- Ga1 In1 Pt2 (Pmmn, orthorhombic): r²SCAN ΔEf -0.68 eV/atom
- Ge1 Mg1 Ni2 (Pnma, orthorhombic): r²SCAN ΔEf -0.27 eV/atom
- Cs1 Sc8 Si2 Te8 (P2/m, monoclinic): r²SCAN+rVV10 ΔEf -1.29 eV/atom
- B1 Ir24 Zn24 (Pm, monoclinic): r²SCAN ΔEf -0.21 eV/atom
- In2Cr2Ti7N8 (P-3m1): r²SCAN ΔEf -1.48 eV/atom
- beta-BiAsO4: HSE ΔEf -1.29 eV/atom [measured: BiAsO4 (phase not stated): formation enthalpy = -795.21 kJ/mol, or -1.3736 eV/atom (298.15 K)]
- As2 Pt2 Sr1 (I4/mmm, tetragonal): r²SCAN ΔEf -0.74 eV/atom
- Cs2 Cu3 Se4 (C2/m, monoclinic): r²SCAN ΔEf -0.62 eV/atom
- 2H-CuInO2 (P63/mmc): HSE ΔEf -1.22 eV/atom
- As1 La2 O2 Sb1 Zn2 (P4mm, tetragonal): HSE ΔEf -1.94 eV/atom
- Ga2 O7 Si2 (C2/m, monoclinic): HSE ΔEf -2.42 eV/atom
- In2 N1 V2 (R-3m, rhombohedral), non-spin-polarized: r²SCAN ΔEf -0.53 eV/atom